Calculated properties

## clean Ru(0001), reaction HfCp(NMe2)3 → C11H22HfN3* + H* (by C-H scission; HfCp(NMe2)3 = (cyclopentadienyl)tris(dimethylamido)hafnium) at a full inhibitor layer of butyl(dimethylamino)dimethylsilane (bound by SiMe2(nBu)(NMe2) → SiC8H20N* + ½ H2; 1.9 per nm²), less one molecule per cell,, A = 1.57 nm² per cell
r2SCAN+rVV10 results
remark: an unconfirmed saddle; the inhibitors move aside, over an unknown barrier
transition-state Bader charge of the reacting C atom: -0.31 e
transition-state Bader charge of the reacting H atom: -0.01 e

## clean Cu(111), (ethylcyclopentadienyl)(pyrrolyl)ruthenium adsorbed on a full inhibitor layer of aniline (bound by aniline → C6H6N* + ½ H2; 5.4 per nm²), less one molecule per cell,, cell footprint 1.48 nm², gas pressure set to 10 Pa
transition-state theory on rev-vdW-DF2//r2SCAN+rVV10 results
remark: not checked against measurements; with estimated vibrations
log10 of the equilibrium fractional coverage by the intact molecule at 250 °C, ignoring reactions: -9.8

## HfO2(-111) (monoclinic, hydroxylated, terminal OH 2.3/nm², bridging OH 2.3/nm²), reaction O-H* + Hf(NMe2)4 → O-Hf(NMe2)3* + HNMe2 (Hf(NMe2)4 = tetrakis(dimethylamido)hafnium) at a full inhibitor layer of aniline (bound by aniline + OH* → C6H6N* + H2O; 4.6 per nm²), less one molecule per cell,, A = 1.31 nm² per cell
r2SCAN+rVV10 results
remark: not checked against measurements
reaction energy from the separated reactants to the separated products: 1.30 eV

## TiN(111), with a full layer of O in the places of the next N, and H on one O in three, carrying the product of O-H* + CoCp(CO)2 → O-Co(CO)2* + CpH, H2 adsorbed, cell footprint 0.93 nm², gas pressure set to 10 Pa
transition-state theory on optB88-vdW//r2SCAN+rVV10 results
remark: not checked against measurements; includes a rearrangement of the surface; the precursor's own reaction is doubtful
log10 of the equilibrium fractional coverage by the intact molecule at 250 °C, ignoring reactions: -8.5

## clean W(110), reaction Hf(NMe2)4 → Hf(NMe2)3* + NMe2* (Hf(NMe2)4 = tetrakis(dimethylamido)hafnium) at a full inhibitor layer of tris(dimethylamino)(methyl)silane (bound by SiMe(NMe2)3 → SiC5H15N2* + C2H6N*; 1.3 per nm²), A = 1.48 nm² per cell
r2SCAN+rVV10 results
remark: the inhibitors move aside, over an unknown barrier
transition-state Bader charge of the reacting W atom: 0.28 e
transition-state Bader charge of the reacting Hf atom: 2.37 e
transition-state Bader charge of the reacting N atom: -1.21 e

## β-Si3N4(0001) with 6.0 OH and 6.0 NH per nm², carrying the product of O-H* + MoCp2H2 → O-MoH(C5H5)2* + H2, reaction MoH(C5H5)2* + H2 → MoH2(C5H5)* + CpH, A = 1.50 nm² per cell
optB88-vdW//r2SCAN+rVV10 results
remark: not checked against measurements; the slab has a lower form
barrier height measured from the adsorbed state: 2.07 eV
apparent activation energy relative to the separated reactants: 1.97 eV
reaction energy from the separated reactants to the separated products: 1.56 eV

## a-SiO2 slab with 4.1 surface OH per nm², reaction O-[C5H10F3Si]* + MoO2Cl2 → O-MoOCl2(O[C5H10F3Si])* at a full inhibitor layer of (dimethylamino)dimethyl(3,3,3-trifluoropropyl)silane (bound by SiMe2(C2H4CF3)(NMe2) + H* → SiC5H10F3* + C2H7N; 2.1 per nm²), cell footprint 1.45 nm², gas pressure set to 10 Pa
transition-state theory on ωB97M-V//r2SCAN+rVV10 results
remark: not checked against measurements; an unconfirmed saddle; one patch of a glass that a learned potential made; the product can fall back, so it assumes a further step that takes 1 s; the slab has a lower form; with estimated vibrations
log₁₀ of the net reaction rate per surface site (s⁻¹) at 250 °C, side reactions ignored: -14.4
log₁₀ of the net reaction rate per surface site (s⁻¹) at 400 °C, side reactions ignored: -12.4
log₁₀ of the net reaction rate per surface site (s⁻¹) at 550 °C, side reactions ignored: -12.7

## bare Mo(110), reaction C3H4F3S* → C3H4F3* + S* at a full inhibitor layer of CF3C2H4SH (bound by CF3C2H4SH → C3H4SF3* + ½ H2; 5.9 per nm²), 1.54 nm² cell
transition-state theory on r2SCAN+rVV10 results
remark: this method missed its lab check on layers' densities and losses; the products may lie far above their lowest places; the top and products are at different molecules of the layer; with estimated vibrations
log10 kr (reverse reaction, kr in s⁻¹) at 250 °C: 2.6